[DFT-r2SCAN] substitutional Nb–V_Al pair diffusion along the Σ3 (111)[1-10] symmetric tilt grain boundary in CsCl-type IrAl (remark: not checked against measurements): ΔE_seg (reference: same defect in bulk IrAl, negative = segregation favored) = -0.58 eV